[vdW-DF3-opt1] spinel zinc gallate: mean electron mass = 0.23 electron masses
[rVV10] C6H11NO2 in Pna2_1, at 4 GPa: mean electron mass = 1.96 electron masses
[DFT-PBEsol] silver aluminum selenide (AgAlSe2) in P3m1: mean electron mass = 0.09 electron masses
[HSE06+D3] carbon diselenide (CSe2) in P4_2/mnm, at 4.5 GPa: mean electron mass = 0.55 electron masses
[r2SCAN+rVV10] C8H6O4S2W in P-1: mean electron mass = 3.19 electron masses
[r2SCAN+D3(BJ)] scandium thiophosphate (ScPS4) in P-1, -2.25% biaxial strain in the (001) plane: mean electron mass = 1.01 electron masses
[rVV10] C16H48Ge4Ga2P2 in P-1: mean electron mass = 0.48 electron masses
[DFT-PBEsol] sodium barium lanthanum bromide NaBaLaBr6 in P3, -0.5% biaxial strain in the (0001) plane (remark: doubtful): mean electron mass = 7.29 electron masses
[r2SCAN+rVV10] monoclinic AlNbO4 in C2/m (remark: doubtful): mean electron mass = 1.34 electron masses
[optB88-vdW] KHBr2 in I4/mcm: mean electron mass = 0.35 electron masses
[rSCAN] AlNaSiS4 in I-4 (remark: doubtful): mean electron mass = 1.04 electron masses
[DFT-r2SCAN] AlGa2B2As5 in Cm, -0.5% biaxial strain in the (010) plane: mean electron mass = 0.34 electron masses
[TASK] lead aluminum zirconium oxide PbAl2ZrO6 in Amm2: mean electron mass = 2.43 electron masses
[rev-vdW-DF2] La2S2Se in R-3m (remark: doubtful): mean electron mass = 1.50 electron masses
[mBEEF] aluminum titanium oxide Al2Ti2O7 in C2/c: mean electron mass = 2.86 electron masses
[DFT-PBEsol] RbB3S5 in P1: mean electron mass = 1.05 electron masses
[r2SCAN+D3(BJ)] C10H4N2S2 in P-1 (remark: doubtful): mean electron mass = 2.08 electron masses
[SCAN] MgSiAsP in P1, P1 order with 58% unlike pairs: mean electron mass = 0.35 electron masses
[WC] SrNiO3 in P63mc, -1.5% biaxial strain in the (11-20) plane (remark: doubtful): mean electron mass = 1.44 electron masses
[DFT-PBEsol] LiSbSe2 in R-3m, on the lattice of InSbSe2: mean electron mass = 0.16 electron masses
[BEEF-vdW] Al7P6Sb in Cm, +1.5% uniaxial strain along [010], other dimensions held: mean electron mass = 0.35 electron masses
[r2SCAN+D3(BJ)] C14H12N2O4 in P-1, at 3 GPa (remark: doubtful): mean electron mass = 3.97 electron masses
[r2SCAN+rVV10] C8H6N2O2S4 in P-1: mean electron mass = 0.95 electron masses
[DFT-PBEsol] cadmium mercury zinc telluride CdHgZn6Te8 in Cm, -3% uniaxial strain along [010]: mean electron mass = 0.06 electron masses
[HSE06+D3(BJ)] C22H12N2O2S in P-1, at 4 GPa (remark: doubtful): mean electron mass = 3.33 electron masses
[r2SCAN+D3(BJ)] Al3Ga5Se7S in P3m1, +3% shear strain between [11-20] and [0001]: mean electron mass = 0.28 electron masses
[HSE06+D3] H5NCl2 in Imm2: mean electron mass = 0.46 electron masses
[DFT (LDA)] C10H12O8 in P-1, at 2 GPa (remark: doubtful): mean electron mass = 5.03 electron masses
[DFT (LDA)] wurtz-kesterite ZnAg2SiS4: mean electron mass = 0.19 electron masses
[vdW-DF3-opt1] C7H11NO4 in P21, at 4 GPa (remark: doubtful): mean electron mass = 4.03 electron masses
[r2SCAN+rVV10] C14H8Se2 in P21/c, +2% biaxial strain in the (100) plane: mean electron mass = 2.23 electron masses
[vdW-DF-cx] C24H20ClNO2S2 in P-1 (remark: doubtful): mean electron mass = 6.47 electron masses